[DFT-r2SCAN] α-quartz silicon dioxide [P3221, #154], carbon-arsenic pair (C_{O}–As_{Si}), in its lowest form at each charge (remark: not checked against measurements): relaxation volume (charge -1, Fermi level at the valence band top) = 34.3 Å³, relaxation volume (charge -1, Fermi level at the conduction band bottom) = 19.4 Å³, slope of the formation energy with tensile biaxial strain in the (001) plane (charge -1, Fermi level at the valence band top) = -214 meV/%, slope of the formation energy with tensile strain under uniaxial stress along [100] (charge -1, Fermi level at the valence band top, minimum over orientations) = -133 meV/%, slope of the formation energy with tensile strain under uniaxial stress along [100] (charge -1, Fermi level at the valence band top, maximum over orientations) = -22 meV/%
[DFT-r2SCAN] monoclinic zirconium oxide, niobium-calcium pair (Nb_{Zr}–Ca_{Zr}), in its lowest form at each charge (remark: not checked against measurements): relaxation volume (charge -2, Fermi level at the valence band top) = 6.4 Å³, relaxation volume (charge -2, Fermi level at the conduction band bottom) = 6.2 Å³
[DD-r2SCAN] 4H-silicon carbide, fluorine-aluminum pair (F_{C}–Al_{Si}), in its lowest form at each charge (remark: not checked against measurements): relaxation volume (charge +2, Fermi level at the valence band top) = 6.4 Å³, relaxation volume (charge +2, Fermi level at the conduction band bottom) = 7.3 Å³, slope of the formation energy with tensile biaxial strain in the (001) plane (charge +2, Fermi level at the valence band top) = -214 meV/%, slope of the formation energy with tensile strain under uniaxial stress along [100] (charge +2, Fermi level at the valence band top, minimum over orientations) = -112 meV/%, slope of the formation energy with tensile strain under uniaxial stress along [100] (charge +2, Fermi level at the valence band top, maximum over orientations) = -60 meV/%